Computed values

Crystal; Theory; Excess volume introduced by the dopant [Å3]; Residual energy after dopant removal [eV]; Absolute residual ΔV after dopant removal [Å3]
phosphorus incorporated in the film on the silicon site surrounded by 4 titanium and 4 silicon atoms (site 10) in sample 6 of silicon contacted with amorphous Ti0.50Si0.50; DFT-r2SCAN; 0.574; 0.0010; 0.048
Ga-doped a-Ti0.50Si0.50/Si contact (sample 11, dopant on Si site 1 in plane 3, with 4 Si neighbors); DFT-r2SCAN; -0.156; 0.00052; 0.20
As_Ge substitutional defect with 1 Ti, 2 Ge and 1 Si nearest neighbors at site 3 in plane 1 of Si0.5Ge0.5/a-Ti0.33(Si,Ge)0.67 interface sample 2; DFT-r2SCAN; 1.61; 0.00017; 0.16
substitutional C on Ge site 24 (7 Ti neighbors) in the amorphous Ti0.50(Si,Ge)0.50 contact layer on Si0.5Ge0.5 (wide sample 6); DFT-r2SCAN; -13.4; 0.047; 0.55
Al-doped a-Ti0.50Si0.50/Si contact (sample 23, dopant on Si site 1 in plane 2, with 4 Si neighbors); DFT-r2SCAN; 0.847; 0.00016; 0.016
Sb for Ge in plane 4 (site 3, with 2 Ge and 2 Si as neighbours) at a contact of amorphous Ti0.50(Si,Ge)0.50 on Si0.5Ge0.5, sample 22; DFT-r2SCAN; 7.24; 0.00076; 0.18
arsenic incorporated in the film on the silicon site surrounded by 7 titanium and 1 silicon atoms (site 8) in sample 1 of silicon contacted with amorphous Ti0.50Si0.50; DFT-r2SCAN; 2.35; 0.00092; 0.39
antimony substituted for silicon at site 7 (next to 2 Ti and 4 Si) in atomic layer 2 of wide sample 1 of an amorphous Ti0.50Si0.50 contact on silicon; DFT-r2SCAN; 13.0; -1e-05; 0.14